First-principles data

tetragonal Sr2TiNbO6 (P4/mmm), +1.6% biaxial strain in the (100) plane by WC -> N(E) within ~0.2 eV of EF 0.205 states/eV per atom
gamma′-Fe4C (Pm-3m), +3% uniaxial strain along [111] by GGA-PBE -> magnetic moment per atom 1.64 Bohr magnetons per atom
monoclinic GeSSe (C2), C2 order by GGA-PBE -> me* 0.61 m_e
monoclinic ZrNb2PdSi4 (Pm) by GGA-PBEsol -> N(E) within ~0.2 eV of EF 0.450 states/eV per atom
tetragonal La2ReO5 (I4/m), -1% uniaxial strain along [110] by GGA-PBEsol -> cell volume per atom 14.7 Å3/atom
tetragonal YAg2 (I4/mmm), +1.5% shear strain between [110] and [001] by MACE-MPA-0 (machine-learned potential) -> ΔE vs. the undeformed cell 0.501 meV atom⁻¹, τ 0.490 GPa
trigonal HgO (P3221), -0.75% uniaxial strain along [1-100] by PBE+D3(BJ) (remark: doubtful) -> static dielectric constant κ 12.3; vs expt.: unstrained HgO (Pnma): static permittivity = 12.6 (298 K, red form, at 100 kHz)
PbO, sheet, +1% biaxial strain in its plane by GGA-PBE (remark: without LO-TO splitting) -> highest optical phonon frequency at Γ 451 cm^-1